Calculated properties

[hybrid DFT (HSE06)] Mg3BN3 (P4/mmm), Sn substituting for B, 1 in 4 (remark: doubtful: it includes the strain energy of another functional's geometry): substitution energy = 6.54 eV
[r²SCAN-L] Ba3Pd4Zn4 (I-43m), (001) surface, 7.9 Å film: N(E) within ~0.2 eV of EF = 0.491 states/eV per atom
[hybrid DFT (HSE06)] In3GaAl4Sb8 (Pm), neutral In vacancy (site 3 of 3), 32-atom cell, from the pure elements (remark: doubtful: it includes the strain energy of another functional's geometry): energy of formation = 3.09 eV
[hybrid DFT (HSE06)] HgCd2Mg2Te5 (No. 5), neutral Mg vacancy defect, 30-atom simulation cell (remark: doubtful: the run may have ended in a false, metastable or unconverged electronic or spin state): computed maximum gap around the Fermi energy = 1.726 eV, computed electronic gap between occupied and empty levels = 0.000 eV
[DFT (PBEsol)] ZnMgSe2(010) slab (No. 26), 21.3 Å slab: computed bandgap = 1.95 eV
[DFT (PBEsol)] Zn3Mg2SSe4 (No. 1): aggregate compressional wave velocity VP = 4.585 km/s, transverse sound velocity vt of the polycrystalline aggregate = 2.290 km/s, Debye temperature (elastic) = 268.4 K
[PBEsol+DMFT] TiZr2N(010) slab (No. 71), 6.1 Å slab: maximum long-time d-shell magnetic moment in the paramagnetic phase = 0.211 μB, maximum instantaneous local moment of a d shell = 1.615 μB, quasiparticle mass enhancement factor m*/mb = 1.113
[DFT (PBEsol)] Pt3FeV2, (010) thin film, film thickness ca. 11 Å, Miller indices {110} in the underlying tetragonal lattice, Ni substitution at the outermost Pt positions (remark: doubtful): net magnetic moment μ = 0.04 μ_B/atom